DFT results

CrMoY2Si2C [Cm, No. 8], (100)-oriented surface, terminated by Si over Mo / r2SCAN meta-GGA / WF: 4.27 eV
Sc8CO3N3 [R-3m, No. 166], (01-12)-oriented surface, terminated by Sc4O2N2 over Sc4CON / r2SCAN meta-GGA / WF: 1.74 eV
CoCu2YBa2O7 [Pmmm, No. 47], (011)-oriented surface, terminated by half a layer of Ba over CuO / r2SCAN meta-GGA / WF: 3.53 eV
AgIr4Sc5 [P4/mmm, No. 123], (001)-oriented surface, terminated by Sc over Ir, Sc, Ir, Sc, Ir, Sc and Ir / r2SCAN meta-GGA / WF: 3.93 eV
NiCo5 [P-62m, No. 189], (10-11)-oriented surface, terminated by Co over Co, Co and Ni / r2SCAN meta-GGA / WF: 4.33 eV
ScRh2Si2 [I4/mmm], (001) surface, ending in Sc over Si / r2SCAN meta-GGA / WF: 3.01 eV
IrMg6 [Cmcm, No. 63], (001)-oriented surface, terminated by Mg over Mg2Ir / r2SCAN meta-GGA / WF: 3.21 eV
hexagonal Ir2YBa3O9, (10-11)-oriented surface, terminated by BaO over Y and Ba2O6 / r2SCAN meta-GGA / WF: 2.12 eV
Sc4PtAg2In [R-3m], (10-11) surface, ending in half a plane of In over Sc / r2SCAN meta-GGA / WF: 3.66 eV
ZnNi4O8 [R-3m], (10-11) surface, ending in 2 O over 2 Ni / r2SCAN meta-GGA / WF: 7.46 eV
PdMgSr [Pnma, No. 62], (101)-oriented surface, terminated by SrPd over Sr / r2SCAN meta-GGA / WF: 2.62 eV
Nb3TiS6 [P6_322, No. 182], (0001)-oriented surface, terminated by half a layer of Ti over 3 S / r2SCAN meta-GGA / WF: 3.21 eV